formula, symmetry, system, method, result, experimental value
β-cristobalite silica, "I-42d, No. 122", "+2% uniaxial strain along [110], other dimensions held", DFT (PBEsol), "energy relative to the unstrained cell 0.660 meV/atom; uniaxial stress, positive in tension 0.998 GPa", -
Na2PtS2, Cmc21, -, DFT (r2SCAN), lowest optical phonon at the zone centre (negative if imaginary) 28.76 cm⁻¹; mean electronic relative permittivity 5.687; long-wavelength refractive index (mean over directions) 2.385, -
β-lithium antimonide, -, -, PBE0-1/3, calculated band gap 2.15 eV, band gap = 1.25 eV (β)
CaTlSbBr2F4, C2, -, TASK, calculated smallest direct gap 4.058 eV, -